First-principles data

We ran PET-OMat-S (machine-learned potential) on FePtGe₂ in #4 and found that its volume is 14.8 Å³/atom.
We ran DFT (LDA) on ZnCdHg2S2Te2 in P3m1 (-2% biaxial strain in the (0001) plane) and found that its volume is 26.6 Å³/atom.